Calculations on orthorhombic Fe2GeB2 in Cmmm with r2SCAN yield a mass density of 7.32 g/cm3, an energy relative to competing phases of 292 meV/atom, an E_coh of 5.03 eV atom⁻¹ and an electronic density of states at the Fermi level N(EF) of 0.25 per eV per atom.